Calculated properties

compound & space group & system & theory & result & experiment \\
\hline
HfMoO5 & Pmn21 & (100) surface, 9.6 Å film & DFT-PBEsol & CBM depth below vacuum 5.47 eV & - \\
rhombohedral germanium selenide & - & (11-20) facet, slab thickness = 7.8 Å & HSE06@PBE & calculated band gap 1.12 eV & bulk GeSe (orthorhombic): band gap 1.2 eV (approximate value) \\
BaSrTiSnO6 & I-4 & - & DFT-PBE & volume 13.5 A^3/atom & - \\
InI & Cmcm & (001) surface, 11.7 Å film & PET-OMat-S (machine-learned potential) & surface energy 0.11 J m-2 & - \\